Simulation summary

LaLuSc4Ru2 [Cm] by r2SCAN (remark: the magnetic order is undecided) => magnetization M 0.0 μB/atom
VScCa2O6 [R3] by r2SCAN => hydrostatic piezoelectric strain constant 25.2 pC/N, lowest principal piezoelectric d coefficient (E ∥ polar axis) -1.4 pC/N, maximum shear piezoelectric coefficient 60.7 pC/N, k²_max (thickness-shear mode) 33.0 %
Ti3O4F4 [Cmmm] by r2SCAN (remark: without LO-TO splitting) => highest optical phonon frequency at Γ 976 cm^-1
NbCO4 [Cmmm] by r²SCAN+D4 => magnetization M 0.0 μB/atom